Simulation summary

- wurtzite ZnO, Cu_Zn-Li_i, charge +1, spin 1/2, about C1 symmetry, nucleus: O with 1 Cu at 1.96 Å and 3 Zn at 2.00 to 2.02 Å, 1.96 Å from the atom with the most spin: HSE06 principal ¹⁷O hyperfine value (smallest in size) -20.9 MHz, principal ¹⁷O hyperfine value (middle in size) -20.9 MHz, principal ¹⁷O hyperfine value (largest in size) -62.4 MHz, core-polarization part of the isotropic ¹⁷O hyperfine coupling 10.9 MHz
- vitreous CaMgSi2O6, reaction Mg-O + HF → Mg-F + H-O of one molecule with one Mg-O bond, at one 1.92 Å bond picked as typical, with the attacked Mg bonded to 4 O, and the leaving O to 1 Si, 1 Mg and 1 Ca at angles of 128° and 133° to the bond: PBE0-D3(BJ) on r2SCAN+rVV10 geometries (remark: a learned potential made the glass) theoretical gap of the cell at Γ (before the molecule comes) 6.59 eV
- amorphous indium zinc oxide with an atomic In:Zn ratio of 1:1, In atom (bonded to 6 O; 3.88 Å from the defect) at an O vacancy with one H 4.1 Å away (charge -1; as H on metal; the missing O was bonded to 2 In and 2 Zn; the metals nearest to the vacant site are Zn at 1.6 Å, In at 1.8 Å, In at 2.5 Å, In at 3.1 Å and Zn at 3.3 Å): LAK on r2SCAN geometries (remark: such values missed their lab check, which had only other elements; a learned potential made the glass; metals trap two of the electrons, and in HSE06 such forms are almost never as stable as charge +1) quadrupole coupling C_Q of ¹¹⁵In 157 MHz
- missing arsenic atom near the interface of In0.5Al0.5As coherently grown on In0.5Ga0.5As(001), 9.5 Å into the In0.5Ga0.5As from interface 2, at a site bonded to 2 Ga + 2 In: HSE06 (remark: one site in one model; one charge is only metastable; this method missed its lab check) transition level above valence band of In0.5Al0.5As (+2/+1) -0.35 eV, transition level below conduction band of In0.5Al0.5As (+2/+1) 1.68 eV, transition level above valence band of In0.5Ga0.5As (+1/0) 0.78 eV, transition level below conduction band of In0.5Ga0.5As (+1/0) -0.26 eV, transition level above valence band of In0.5Al0.5As (+1/0) 1 eV, transition level below conduction band of In0.5Al0.5As (+1/0) 0.33 eV
- WC (P-6m2), Ta migration by the vacancy mechanism, on W's site, paired with a vacancy of W: r2SCAN Bader charge of Ta (in the lowest state) 1.89 e, magnetic moment of Ta (in the lowest state) 0 μB, relaxation volume (in the lowest state) -0.4 Å³, shortest Ta-C distance (in the lowest state) 2.19 Å, shortest Ta-W distance (in the lowest state) 2.84 Å
- low-density amorphous structure of InGaZnO4 at 5.53 grams per cubic centimetre, O atom (bonded to 1 Ga and 2 Zn; to 1 Ga and 3 Zn without the defect; 3.27 Å from the defect) at interstitial H (charge +1; as a hydroxyl; nearest metals Zn at 2.4 Å, Ga at 2.7 Å, Zn at 2.8 Å, Ga at 2.8 Å and Zn at 2.9 Å): LAK on r2SCAN geometries (remark: such values missed their lab check; a learned potential made the glass) quadrupole coupling C_Q of ¹⁷O 3.59 MHz
- surface reaction CoCl2(ads) → CoCl(ads) + Cl(ads) on Al/Co-terminated CoAl(110) initially covered with CH3CH(CH2)CH3 at 3.3 per nm², 0.91 nm² cell: rev-vdW-DF2 (remark: the saddle has no imaginary mode on a rigid slab; the barrier may be too low, as DFT didn't follow the whole path) Co-Cl distance in the transition state (breaking bond) 2.58 Å, net Bader charge on the adsorbate in the transition state -1.04 e, zero-point correction to the forward barrier 0.00 eV
- aqueous-phase Si–Br bond breaking induced by the HF2⁻ ion in Si(SiH3)3–Br (model cluster for halogen-etched silicon), 4 further explicit waters, etchant at 1 mol/L, associative path: ωB97M-V/C-PCM//B3LYP-D4 (remark: this method missed its lab check; the change with temperature is unreliable; rough, as its top isn't a saddle) log10 of the Eyring rate per bond in s⁻¹ (80 °C, 1 mol/L of etchant) 8.5
- 2-atom Ti cluster on hydroxylated α-Al2O3(0001), with 15.3 bridging OH per nm², lowest form found, including any reaction with the surface: rev-vdW-DF2 (remark: the same calculation in r2SCAN+rVV10 missed its lab check; it reacts with the surface, and a lower structure may well be missing) energy per atom relative to the bulk metal 0.41 eV, binding energy per atom against free atoms (positive if bound) 4.98 eV
- bulk solid phase of HfF4 (C2/c), etch reaction HfF4(s) + 4 CF3COOH(g) → Hf(CF3COO)4(g) + 4 HF(g): RPBE//r2SCAN+rVV10 (remark: only r2SCAN+rVV10 has a lab check's verdict) overall reaction energy per atom removed 2.22 eV
- hydroxylated monoclinic HfO2(-111), with 2.3 terminal OH and 2.3 bridging OH per nm², reaction O-H* + SiH(NMe2)3 → O-SiH(NMe2)2* + HNMe2 (first ligand exchange), 1.31 nm² cell: RPBE//r2SCAN+rVV10 (remark: r2SCAN+rVV10 missed its lab check on barriers; a higher saddle may lie on the way; other bonds change too; the by-product is still bonded) reverse barrier (largest rise from a minimum to a saddle) 0.17 eV
- an adlayer of Cp on Ir(100), 1.19 nm² cell: r2SCAN+rVV10//rev-vdW-DF2 (remark: not checked against measurements; a forced packing, past saturation) mean formation energy per adsorbate (4.2 per nm², against CH4(g) and H2(g)) 4.81 eV
- amorphous In-Ga oxide (In:Ga = 1:2), In atom (bonded to 5 O; 3.93 Å from the defect) at an O vacancy (charge +2; the missing O was bonded to 1 In and 2 Ga; nearest metals Ga at 2.1 Å, In at 2.1 Å, Ga at 2.2 Å, Ga at 2.6 Å and Ga at 3.4 Å): LAK on r2SCAN geometries (remark: such values missed their lab check, which had only other elements; a learned potential made the glass) quadrupole coupling C_Q of ¹¹⁵In -229 MHz
- bare W(110), surface W atom (bonded to 10 W, and to 3 C of the adsorbate; level with the adsorbate-free surface's top heavy atom) beside intact adsorbed ZrCp(NMe2)3, coverage 0.88 per nm²: r2SCAN on r2SCAN+rVV10 geometries (remark: partly dissociated, with a bond stretched by over 18%) Bader charge of W (ground state) 0.37 e, Bader charge of W (with the core hole, counting its charge) -0.22 e
- aqueous-phase hydrolysis of the Zr-O linkage by water in the Zr(OH)F2-OZr(OH)3 cluster representing ZrO2, 3 further explicit waters, in pure water, hydrolysis: ωB97M-V/SMD//B3LYP-D4 (remark: this method missed its lab check; the change with temperature is unreliable; the metal has fewer neighbors than in many solids, so may react far more easily than its film; the metal may hold too few waters; ωB97M-V's barriers on metals are below measured ones; forms with a further bridge, which can be much lower, were left out) Gibbs energy barrier at 80 °C (largest rise from the reactants or any minimum reached first) 54.0 kJ/mol, log10 of the Eyring rate per bond in s⁻¹ (80 °C, in pure water) 4.9, Gibbs energy barrier at 160 °C (largest rise from the reactants or any minimum reached first) 55.7 kJ/mol, log10 of the Eyring rate per bond in s⁻¹ (160 °C, in pure water) 6.2
- NiSi2 (Fm-3m), bound O–vacancy pair, with the vacancy on the Si site,: r2SCAN+rVV10 on rescaled r2SCAN geometries (remark: not checked against measurements) log10 of the vacancies per host atom needed to trap half of the O (100 °C) -4.4, log10 of the vacancies per host atom needed to trap half of the O (400 °C) -2.7, log10 of the vacancies per host atom needed to trap half of the O (800 °C) -1.9
- OsAl (Pm-3m), dissolved V, rich limits set by the pure elements or spontaneous vacancies, ignoring other compounds: optB86b-vdW on r2SCAN geometries (remark: the same calculation in r2SCAN missed its lab check; this route is in doubt) equilibrium activation energy of diffusion by Os vacancies, from its most stable site (Os-rich) 5.12 eV, equilibrium activation energy of diffusion by Al vacancies, from its most stable site (Os-rich) 6.68 eV, equilibrium activation energy of diffusion by Os vacancies, from its most stable site (Al-rich) 2.91 eV, equilibrium activation energy of diffusion by Al vacancies, from its most stable site (Al-rich) 7.41 eV
- Mg-doped orthorhombic Pbcn Hf0.75Zr0.25O2 with 3.12% of cation sites doped and charge-compensating O vacancies on 1.56% of O sites, stress-free, one quasi-random Hf23Zr8MgO63 cell: PBEsol (remark: not checked against measurements) shortest edge of the pseudocubic cell 4.934 Å, middle edge of the pseudocubic cell 5.197 Å, longest edge of the pseudocubic cell 5.680 Å
- amorphous gallium zinc oxide with an atomic Ga:Zn ratio of 2:1, O atom (bonded to 2 Ga and 1 Zn; 3.00 Å from the defect) at an O vacancy with one H 4.1 Å away (charge -1; as H on metal; the missing O was bonded to 2 Ga and 1 Zn; the metals nearest to the vacant site are Zn at 1.3 Å, Ga at 1.4 Å, Ga at 2.5 Å, Ga at 3.3 Å and Ga at 3.7 Å): HSE06 on r2SCAN geometries (remark: such values missed their lab check; a learned potential made the glass; metals trap two of the electrons; includes a lasting rearrangement of the glass) quadrupole coupling C_Q of ¹⁷O 5.11 MHz
- InN (P63mc) with C on 6.25% of the In sites (2.0×10²¹ cm⁻³), periodic array of neutral dopants, at the undoped r2SCAN lattice, site symmetry m, no spin-orbit coupling: LAK on r2SCAN geometries (remark: not checked against measurements; the host is distorted throughout the cell; one dopant per cell can't show mixed charge states) number of free electrons per dopant 1
- antipolar orthorhombic (Pbca) Hf0.5Zr0.5O2 with Cr on 18.8% of the cation sites and compensating vacancies on 4.69% of the O sites, stress-free, one quasi-random Hf13Zr13Cr6O61 cell: r2SCAN+rVV10 volume per cation site 32.52 Å³, net spin moment of the cell (from a start with parallel spins) 18 μB
- single Cl atom adsorbed on Rh(110): RPBE (remark: the same calculation in r2SCAN+rVV10 missed its lab check on barriers) hopping diffusion barrier in the easiest direction 0.319 eV
- SiF2I(ads) → SiFI(ads) + F(ads) on Si-terminated Mo5Si3(110): optB88-vdW//rev-vdW-DF2 (remark: not checked against measurements) reaction energy (each species adsorbed separately) 0.05 eV
- one Ti adatom at the triangular-microfaceted B step of the Os(0001) surface: transition-state theory on PBEsol with r2SCAN+rVV10's prefactor (remark: the same calculation in r2SCAN+rVV10 missed its lab check on barriers) rate per path of descending the step by a hop (25 °C) 0.037 s⁻¹, rate per path of descending the step by a hop (100 °C) 25 s⁻¹, rate per path of descending the step by a hop (250 °C) 42000 s⁻¹, rate per path of descending the step by a hop (400 °C) 2.6e+06 s⁻¹